Computed values

| Crystal | Method | Volume [Å³ per atom] |
|---|---|---|
| γ-NaAlO2 | r²SCAN | 12.4 |